Task: estimate the r2SCAN+rVV10 result for ZrCl4/InP(110), clean surface (non-dissociative adsorption, θ = 0.68 nm⁻²).
Answer: shortest bond from adsorbate Cl to surface In 2.67 Å, shortest bond from adsorbate Zr to surface P 2.55 Å and largest change in Zr-Cl bond length on adsorption 0.207 Å

Task: estimate the r2SCAN+rVV10 result for AlCl3 adsorbed on bare InAs(110) (coverage 0.64 per nm², intact).
Answer: shortest bond from adsorbate Cl to surface In 2.79 Å, shortest bond from adsorbate Al to surface As 2.46 Å and largest change in Al-Cl bond length on adsorption 0.128 Å